Calculated properties

decomposition of adsorbed SiH2OC(CF3)(CHC(CF3)(O)) to adsorbed hfac and SiH2 on Ru(0001), hfac: hexafluoroacetylacetonate / rev-vdW-DF2 (remark: not checked against measurements) / reaction energy with each species adsorbed separately -0.07 eV